Calculated properties

isolated neutral Cl–Ir diatomic system, lowest potential curve found, separated-atom asymptote set to zero; scalar-relativistic LDA (remark: not checked against measurements; lacks spin-orbit coupling, which matters here); pair potential V(r) at r = 1 Å 126.8 eV; pair potential V(r) at r = 1.1 Å 76.38 eV; pair potential V(r) at r = 1.2 Å 45.51 eV; pair potential V(r) at r = 1.3 Å 26.17 eV; pair potential V(r) at r = 1.4 Å 13.89 eV; pair potential V(r) at r = 1.5 Å 6.092 eV
reaction TiCpCl3(g) + 3/2 [AlI3]2(g) + 9/2 H2(g) → TiAl(s) + AlCp(g) + AlCl3(g) + 9 HI(g); ωB97M-V with measured sublimation enthalpies and rev-vdW-DF2's formation energy of the solid (remark: this method missed its lab check); ΔH_r at 298 K 10.52 eV
diamond cubic silicon, substitutional sulfur, charge +2, atom: S with 4 Si at 2.43 Å, part of the defect; PBEsol ΔSCF on r²SCAN geometries (remark: such values missed their lab check, which had only other elements; one k-point can split like atoms by about 0.3 eV; less sure, as charge may have moved towards the hole); ΔE_B(S 2p) relative to S_Si (q = 0) 1.26 eV
the gas-phase dissociative electron attachment e⁻ + CH2(SiMe3)2 → (CH3)2SiCH2Si(CH3)3⁻ + CH3, parent molecule: bis(trimethylsilyl)methane; PBE0-D3(BJ)//ωB97X-D3(BJ) (remark: not checked against measurements); thermodynamic threshold (T = 0 K) 2.89 eV
the reactant complex of the gas-phase abstraction Ni(dmap)2 + OH → Ni(CH3N(CH3)CH2C(CH3)O)(dmap) + H2O, doublet; dmap: 1-dimethylamino-2-propoxide; PBE0-D3(BJ)//ωB97X-D3(BJ) (remark: not checked against measurements); enthalpy relative to the separated reactants at 298 K -135.1 kJ mol⁻¹
wurtzite GaN with Mg on 16.7% of the cation sites and Hf on 16.7% of the cation sites, (0001) film at -2% biaxial strain, one quasi-random Ga32Mg8Hf8N48 cell, single domain; r²SCAN (remark: not checked against measurements); elastic constant C11 308 GPa; elastic constant C12 147 GPa; elastic constant C13 115 GPa; elastic constant C33 301 GPa; elastic constant C44 71 GPa
electron-impact fragmentation of SiHF gas into the cation SiF⁺ and the atomic anion H⁻; r²SCAN-D4//ωB97X-D3(BJ) (remark: not checked against measurements); thermodynamic threshold (T = 0 K) 9.90 eV
one Pd atom on free-standing monolayer 1T-PtS2 with two S vacancies, one in each face and as close as they can be; rev-vdW-DF2 on r²SCAN+rVV10 geometries (remark: the same calculation in r2SCAN+rVV10 missed its lab check; the empty opening is metastable); −ΔE_ads at the most stable site, relative to the free atom 4.11 eV; energy at the penetration transition state, referenced to the free atom -1.94 eV; relative energy of the deepest site (zero: adatom on pristine sheet) -1.67 eV; energy of the penetration transition state referenced to the adatom on the pristine sheet 0.51 eV
dissociative ionization of gaseous AsOBr3 by electron impact to give rearranged AsOBr2⁺, neutral Br and 2 outgoing electrons; B2GP-PLYP-D3(BJ)//ωB97X-D3(BJ) (remark: not checked against measurements); thermodynamic threshold (T = 0 K) 11.22 eV
gaseous Ni(CO)2(PF3), name: dicarbonyl(trifluorophosphine)nickel; PBE0-D3(BJ)//ωB97X-D3(BJ) (remark: not checked against measurements; the double hybrid and the other functionals disagree); vertical ionisation energy (VIE) 8.47 eV; adiabatic ionization potential 7.81 eV
β-Ga2O3 (C2/m), interstitial Cl, with the pure elements as reservoirs; r²SCAN with HSE06 band edges (remark: a lower state may be missing; not checked against measurements); formation energy for E_F in the middle of the band gap 3.92 eV; lowest-formation-energy charge state at midgap 1 e
the gas-phase dissociation Ir(C5Me5)(CO)2⁺ → Ir(C5Me5)(CO)⁺ + CO; ωB97M-V//ωB97X-D3(BJ) (remark: not checked against measurements); dissociation energy D_0 2.24 eV
SiO2 on Si0.75Ge0.25(001) strained to Si, O atom (bonded to 2 Si at 1.61 to 1.62 Å with an angle of 136°; 5.4 Å into the amorphous SiO2 from the interface) in a stack; HSE06 ΔSCF (remark: atoms' shifts narrowly missed their lab check; one small model of the interface; the alloy is an ordered stand-in); O 1s core-level shift with respect to the mean binding energy in the a-SiO2 interior -0.03 eV
3C-SiC crystal (F-43m) with 3.0×10²¹ bismuth atoms per cubic centimeter incorporated on 6.25% of its carbon sites, non-SOC calculation, ordered array of neutral impurities, host at its undoped r2SCAN lattice constants; r²SCAN (remark: not checked against measurements; the mass is rough, as the band is strongly mixed); v_doped/v_undoped (band velocity at the Fermi surface, supercell folding corrected) 1.05
Si4O5N2 (amorphous), reaction Si-N + H2O → Si-OH + H-N of one molecule with one Si-N bond, one typical site, r(Si–N) = 1.73 Å, CN of attacked Si = 2 O + 2 N, CN of leaving N = 3 Si, θ(Si–N–Si) = 131°, 131° from the reacting bond; r²SCAN+rVV10 (remark: not checked against measurements; a learned potential made the glass); ΔE(free molecule + empty glass → pre-reaction complex) -0.70 eV
bond cleavage in Ta(NH2)F2* yielding Ta(NH2)F* + F* on ε-TaN(10-11) terminated by N atoms; optB88-vdW//rev-vdW-DF2 (remark: the same calculation in rev-vdW-DF2 missed its lab check); activation barrier relative to the adsorbed reactant 0.46 eV
α-Al2O3 (R-3c), F on O's site next to interstitial H, charge -1, spin 1/2, about C1 symmetry, nucleus: Al with 1 F at 1.82 Å and 5 O at 1.91 to 2.06 Å, 2.66 Å from the atom with the most spin; PBEsol on HSE06 geometries (remark: this charge is never the stable one); e²qQ/h of ²⁷Al 3.22 MHz; integrated spin magnetization in the atom's Voronoi volume 0.136 electrons
C11b WSi2(110)/C11b WSi2(110) contact with 7 atomic layers of N-terminated B1 TiN(111) inserted at the interface, stacking sequence from the bottom, 3:7:3 surface-cell match, coherency strain at most 1%, relative azimuthal rotation of close-packed rows between neighbours 19° then 19°; r²SCAN (remark: this method missed its lab check; an idealized interface); work of adhesion between TiN and upper WSi2 2.51 J/m2
clean W(110) surface, reaction Mo(CO)6 → Mo(CO)5* + CO* at a full inhibitor layer of 1-hexyne (bound by BuCCH → C6H9* + ½ H2; 5.4 per nm²), less one molecule per cell,, 1.48 nm² surface unit cell, gas-phase pressure of 10 Pa; transition-state theory on rev-vdW-DF2//r²SCAN+rVV10 (remark: not checked against measurements; a structure isn't fully relaxed; an upper limit; from a constrained structure, not a true saddle; other bonds change too; the top may be a constrained point on the way into the layer; the true top may be higher; with estimated vibrations); log10 of the reaction probability at 250 °C -23.4
gas-phase addition pathway from MoO2Cl2 + CH3OH to MoO(CH3O)(OH)Cl2; transition-state theory with Eckart tunneling on r²SCAN-D4//ωB97X-D3(BJ) (remark: not checked against measurements; may be far slower at low pressure); log₁₀[k_∞(100 °C)/(cm³ molec⁻¹ s⁻¹)] -20.6; log₁₀[k_∞(200 °C)/(cm³ molec⁻¹ s⁻¹)] -19.4; log₁₀[k_∞(300 °C)/(cm³ molec⁻¹ s⁻¹)] -18.6; log₁₀[k_∞(400 °C)/(cm³ molec⁻¹ s⁻¹)] -17.9
α-cristobalite SiO2(101) with 4.9 single silanols per nm², reaction O-Sn(NMe2)3* + NH2 → O-Sn(NMe2)2(NMeCH2)* + NH3 (hydrogen abstraction by a radical; following O-H* + Sn(NMe2)4 → O-Sn(NMe2)3* + HNMe2; the grafted Sn is bonded to one O of the surface), 1.63 nm² cell; ωB97M-V//r²SCAN+rVV10 (remark: not checked against measurements; a lower path may exist; depends on whether the radical takes a hydrogen bond); activation barrier relative to the adsorbed state 0.10 eV; saddle-point energy relative to the separated reactants 0.10 eV; reverse activation energy from the adsorbed products 1.47 eV; maximum uphill energy along the full pathway through desorption, from any state to any later one 0.56 eV
reaction Mo((CH3)3CN)2(N(CH3)2)2(g) + 9 CH3CH2OH(g) → Mo(s) + 9 CH3CHO(g) + 2 N2(g) + 12 CH4(g); rev-vdW-DF2 (remark: this method missed its lab check, putting depositions too far uphill); reaction energy from total electronic energies 0.79 eV; Δ_rG at 200 °C, p_i = 1 bar for every gas -9.91 eV; Δ_rG at 300 °C, p_i = 1 bar for every gas -11.79 eV; Δ_rG at 400 °C, p_i = 1 bar for every gas -13.66 eV
O vacancy near the interface of HfO2/SiO2 on Si(001), 2.7 Å into the amorphous SiO2 from interface 2, the first interface of SiO2 with HfO2, at a site bonded to 2 Si; TASK (remark: one site in one model; one charge is only metastable; not converged with the cell's size; the same calculation in HSE06 missed its lab check); +2/0 trap level above the silicon valence band edge -0.29 eV
gaseous AlMe2Cl; PBE0-D3(BJ); permanent dipole moment 2.12 D; ε_HOMO -7.92 eV; calculated HOMO/LUMO gap, ΔE_H-L 7.22 eV; zero-point vibrational energy 189.9 kJ mol⁻¹; S°_298 350 J/(mol K); harmonic wavenumber of the most intense infrared absorption 748 cm^-1
a-HfO2 with a surface OH coverage of 6.7 per nm², (cyclopentadienyl)tris(dimethylamido)hafnium adsorbed on a full inhibitor layer of butylphosphonic acid (bound by BuPO3H2 + OH* → PC4H10O3* + H2O; 3.3 per nm²), 1.19 nm² of surface per supercell; r²SCAN+rVV10 (remark: not checked against measurements; one patch of a glass that a learned potential made); molecular adsorption energy (negative if bound) -0.85 eV
reaction HMe-amd* → Me-amd* + H* on Ir(111), HMe-amd: N,N'-dimethylacetamidine, Me-amd: N,N'-dimethylacetamidinate; r²SCAN+rVV10//rev-vdW-DF2 (remark: the same calculation in rev-vdW-DF2 missed its lab check); activation barrier relative to the adsorbed reactant 0.70 eV; transition-state energy relative to the gas-phase reactant -1.94 eV
germanium (Ge) (Fd-3m), chlorine interstitial at the 90° Shockley partial, Burgers vector 1/6⟨112⟩, line along ⟨110⟩, glide plane (111), core structure: glide set, with the double-period reconstruction, one defect per 16.1 Å of line; HSE06 on r²SCAN geometries (remark: the same calculation in r2SCAN missed its lab check in Si; an electronic state is unsure); binding energy to the dislocation (positive = attractive) at a Fermi level 0.04 eV above the VBM 1.60 eV; binding energy to the dislocation (positive = attractive) at a Fermi level 0.61 eV above the VBM 2.12 eV
SiGe:Sb (F-43m, [Sb] = 1.5×10²¹ cm⁻³, 6.25% of the Ge sublattice), ordered alloy phase, periodic dopants in the neutral charge state, undoped r2SCAN lattice vectors, spin-orbit effects omitted; HSE06 on r²SCAN geometries (remark: not checked against measurements); electron Fermi energy (E_F − E_c) from the unperturbed host band structure at the same carrier concentration 0.370 eV; density of states at the Fermi energy for a rigid-band model of the pristine host with equal electron density 6.8e+21 per eV per cm³
low-density a-InGaZnO4 model with ρ = 4.75 g·cm⁻³, Ga atom (bonded to 5 O; 3.39 Å from the defect) at interstitial H (charge -1; as H on metal; nearest metals Ga at 1.7 Å, In at 2.0 Å, In at 2.4 Å, In at 3.2 Å and Ga at 3.4 Å); r²SCAN (remark: not checked against measurements; a learned potential made the glass; usually not the lowest form at this charge; without the cell's charged background, about 0.2 eV higher per unit of positive charge; with the core hole its sign may differ); ΔE_B(Ga 1s, initial state) with respect to the pristine-film Ga average 0.17 eV; initial-state Ga 1s core-level shift (CLS) from the same atom's binding energy in the pristine structure -0.14 eV
L12 LaPb3 (Pm-3m), r2SCAN structure; HSE; ρλ at constant λ 10.7 ×10⁻¹⁶ Ω m²
bilayer 3R-WSe2 with stacking sequence AbA-BcB from bottom to top, under -1% biaxial strain, stacking listed bottom to top, anions in uppercase; r²SCAN+rVV10 (remark: not checked against measurements); net number of electrons transferred per unit area from the lower layer to the upper layer 1.27 ×10¹² cm⁻²
SrPdIn4 (Cmcm), r²SCAN meta-GGA geometry, axes labelled b, c, a from longest to shortest; HSE; G/A (ballistic) across (001) 0.415 ×10¹⁵ S/m²; G/A (ballistic) across (100) 0.525 ×10¹⁵ S/m²; G/A (ballistic) across (010) 0.367 ×10¹⁵ S/m²; G/A (ballistic) across (110) 0.519 ×10¹⁵ S/m²; G/A (ballistic) across (101) 0.494 ×10¹⁵ S/m²; G/A (ballistic) across (011) 0.419 ×10¹⁵ S/m²